First-principles data

Crystal & Symmetry & Case & Functional & Remark & Result \\
\hline
shorted TiC/KNbO$_3$/TiC ferroelectric capacitor (tetragonal P4mm film, all layers (001)-oriented) & - & 16 cation planes thick, ending in NbO2 below and KO above, rock-salt TiC strained to fit the film, abrupt single-domain model & spin-polarized r2SCAN+rVV10 on geometries relaxed without spin & not checked against measurements; the electrode is strained by up to 8.1% & energy of the up-polarized state relative to the down-polarized state 0.01 J m⁻² \\
amorphous Ta2O5 with 4.7 OH per nm² & - & reaction O-H* + MoO2Cl2 → O-MoO2Cl* + HCl at a full inhibitor layer of trimethoxy(propyl)silane (bound by Si(nPr)(OMe)3 + H* → SiC5H13O2* + CH4O; 1.6 per nm²), less one molecule per cell,, 1.27 nm² cell & ωB97M-V//r2SCAN+rVV10 & not checked against measurements; an unconfirmed saddle; one patch of a glass that a learned potential made; the slab has a lower form & transition-state energy referenced to the reactants at infinite separation -0.54 eV; energy barrier with respect to the adsorbed state 0.66 eV; ΔE$_{TS}$ = E$_{TS}$(with inhibitor) − E$_{TS}$(without inhibitor), best site on each surface 0.57 eV \\
SrHfO$_3$ perovskite & - & film orientation: (001), biaxial strain: -2%, SG: P21/m & r2SCAN+rVV10 & not checked against measurements & ⟨Sr–X⟩ bond length 2.655 Å; shortest bond distance involving strontium 2.464 Å; ECoN(Sr) 8; Δr$_{max}$(Sr) from the ideal site 0.13 Å; ⟨Hf–X⟩ bond length 2.063 Å; shortest bond distance involving hafnium 2.047 Å \\
ZB InP & - & In vacancy, q = -3, without phonon-carrier scattering & PBEsol (partly with r2SCAN force constants) + T-matrix and Boltzmann transport & the same calculation in r2SCAN missed its lab check on dopants that give free carriers; the defect's scattering is probably a little low; the change in the bonds probably reaches beyond the atoms calculated; from a small supercell, whose images affect the defect strongly; a lower structure may have been missed; this charge state may not be the stable one & defect density required to reduce the lattice thermal conductivity by 10% at 300 K 8.6e+17 per cm³; defect density required to reduce the lattice thermal conductivity by 50% at 300 K 1.5e+19 per cm³ \\
Al & No. 225 & bound vacancy–boron pair, relative to the vacancy-free host, B adjacent to 5 Al, B$_2$H$_6$ as B source and H$_2$ as by-product & r²SCAN & not checked against measurements & solution energy without ZPE correction 2.25 eV; solution energy E$_{sol}$ including zero-point energy 1.90 eV \\
gas-phase reaction Sn(NEt2)2 → Sn(NEt2) + NEt2 & - & - & r2SCAN-D4//PBE0-D3(BJ) & not checked against measurements & bond dissociation enthalpy at 298 K 221.8 kJ/mol \\
c-In$_2$O$_3$ & - & Ga substitutional on In adjacent to a missing In atom, charge 0, spin 1/2, on the In site with 6 O at a mean 2.19 Å and the In site with 6 O at a mean 2.19 Å, about C1 symmetry, nucleus: O with 1 O at 1.31 Å and 2 In at 2.45 to 2.49 Å, with the most spin & HSE06 & the sign means little, as η is near 1 & e²qQ/h for ¹⁷O -14.0 MHz; asymmetry parameter η 1 \\
2×1-reconstructed Si$_{0.5}$Ge$_{0.5}$(100) surface, one H per dimer atom, after 6.5 H per square nanometre are replaced by I & - & reaction H(surface) + HI(g) → I(surface) + H2(g), 1.23 nm² slab cell & r2SCAN+rVV10 & this method missed its lab check on metals; one random arrangement of the alloy & coverage-averaged reaction energy, 0 → this coverage -0.85 eV; average reaction energy from 4.9 per nm² to this coverage -0.62 eV \\